Computed values

| compound | symmetry | system | functional | remark | result |
|---|---|---|---|---|---|
| orthorhombic MgCdZnO3 | Imm2, #44 | neutral cadmium monovacancy (VCd), 30-atom cell | LDA | - | total spin magnetic moment of the cell 2 μ_B; maximum atom-resolved spin moment 0.338 μ_B |
| orthorhombic gold(I) bromide (AuBr) | Fddd, #70 | tellurium on the bromine site (TeBr), under +2% of biaxial strain in the (110) plane, 1 in 16 | PBE+D3(BJ) | - | total spin magnetic moment of the cell 1 μ_B; maximum atom-resolved spin moment 0.806 μ_B |
| trigonal Mg3Zn3S5Se | P3m1, #156 | phosphorus on the sulfur site (PS) (site 4 of 5), 20% P | PBE | doubtful | total spin magnetic moment of the cell 0.159 μ_B; maximum atom-resolved spin moment 0.061 μ_B |
| triclinic Ti2NbVO8 | P1, #1 | zirconium on the titanium site (Zr_Ti) (site 2 of 2), 1 in 6 | revPBE | doubtful | total spin magnetic moment of the cell 6 μ_B |
| tetragonal ordered Hf0.5Ti0.5O2 | I-4m2, #119 | bismuth on the titanium site (BiTi), 1 in 5 | PBE | - | total spin magnetic moment of the cell 0.999 μ_B; maximum atom-resolved spin moment 0.174 μ_B |
| rhombohedral Al5PAs3Sb | R3m, #160 | tin on the arsenic site (SnAs) (site 1 of 3), 1 in 12 | PBEsol | doubtful | total spin magnetic moment of the cell 0.104 μ_B; maximum atom-resolved spin moment 0.012 μ_B |
| CoZn3O4 | Pm | B substituting for Zn (site 3 of 3), 1 in 12 | PBEsol | - | total spin magnetic moment of the cell 0.000 μ_B; maximum atom-resolved spin moment 2.141 μ_B |
| trirutile Ta2VO6 | - | neutral tantalum on the vanadium site (Ta_V), 36-atom cell | PBE | doubtful: the moment doesn't fit the electron count, so bands are partly filled on this k-mesh | total spin magnetic moment of the cell 4.704 μ_B; maximum atom-resolved spin moment 2.186 μ_B |
| orthorhombic lithium orthogermanate (Li4GeO4) | Cmcm, #63 | aluminum on the germanium site (AlGe), 1 in 4 | PBE+U | - | total spin magnetic moment of the cell 1 μ_B; maximum atom-resolved spin moment 0.224 μ_B |
| wurtzite magnesium telluride | - | phosphorus on the tellurium site (PTe), 1 in 18 | PBEsol | doubtful | total spin magnetic moment of the cell 0.221 μ_B; maximum atom-resolved spin moment 0.035 μ_B |
| tetragonal Al3BN4 | P-42m, #111 | neutral aluminum monovacancy (VAl) (site 1 of 2), under +2.4% of biaxial strain in the (001) plane, 32-atom cell | PBEsol | - | total spin magnetic moment of the cell 3 μ_B; maximum atom-resolved spin moment 0.418 μ_B |
| rhombohedral TiSn3S8 | R-3m, #166 | phosphorus on the sulfur site (PS) (next to 2 Sn and 1 Ti), 1 in 16 | PBEsol | doubtful: the moment doesn't fit the electron count, so bands are partly filled on this k-mesh | total spin magnetic moment of the cell 0.778 μ_B; maximum atom-resolved spin moment 0.281 μ_B |